According to r²SCAN, hafnium disilicide (#63) (C49, cell axes c < a < b, shear loading in the (100)[001] system with the other stress components held at zero) has a bond length d of the most stretched Si–Si pair at a shear strain of 0% of 2.580 Å, a bond length d of the most stretched Si–Si pair at a shear strain of 1.4% of 2.599 Å, a bond length d of the most stretched Si–Si pair at a shear strain of 3.5% of 2.628 Å, a bond length d of the most stretched Si–Si pair at a shear strain of 7% of 2.682 Å and a bond length d of the most stretched Si–Si pair at a shear strain of 10.5% of 2.741 Å.
According to r²SCAN, an ordered alloy with N on 1 of 16 Si sites in Si (Fd-3m) (neutral Si15N cell of symmetry R3m, in shear on (111) along [11-2], other stresses relaxed) (remark: the cell distorts with no load, and only one orientation of that was followed) has a bond length d of the most stretched Si–Si pair at a shear strain of 14% of 2.363 Å, a bond length d of the most stretched Si–Si pair at a shear strain of 15.8% of 2.367 Å and a bond length d of the most stretched Si–Si pair at a shear strain of 16.2% of 2.371 Å.